Q: What does PBEsol give for the point defect V_As[0] in tetragonal MgAu5As [P4/mmm] (28-site supercell) (remark: doubtful)?
A: The electronic DOS in a window of about ±0.4 eV centered on the Fermi energy is 0.328 states/eV per atom.

Task: estimate the r2SCAN+D4 result for the (010) surface of AuCu4 [Immm] (3.5 Å film) (remark: doubtful).
Answer: electronic DOS in a window of about ±0.2 eV centered on the Fermi energy 0.314 states/eV per atom

Task: estimate the LDA result for Zn substituting for In in In2Bi2Te5 [P-3m1] (1 in 8) (remark: doubtful).
Answer: electronic DOS in a window of about ±0.4 eV centered on the Fermi energy 0.334 states/eV per atom

Q: What does PBEsol give for the point defect Zn_Al in cubic double perovskite strontium aluminum niobate (sublattice concentration 1/4) (remark: doubtful)?
A: The total spin moment per cell is 0.998 μ_B.

Task: estimate the PBEsol result for Rb2TiBr4I2 [C2/m].
Answer: atomic volume 34.3 Å³ per atom

Task: estimate the r2SCAN result for the point defect Nb_Ta (site 4 of 4) in a sheet of Ta4WSe10 (sublattice concentration 1/8).
Answer: electronic DOS in a window of about ±0.4 eV centered on the Fermi energy 0.421 states/eV per atom

Q: What does HSE06 give for a neutral O interstitial in Ba2LaFeO6 [Fm-3m] (30-atom cell, from the pure elements) (remark: not the ground state; doubtful: it includes the strain energy of another functional's geometry)?
A: The E_f is 1.25 eV.

Q: What does HSE06 give for the trigonal Ti3MoAl2 (10-10) surface [P-3m1] (3.9-Å-thick slab) (remark: doubtful: it includes the strain energy of another functional's geometry)?
A: The surface formation energy is 2.48 J/m².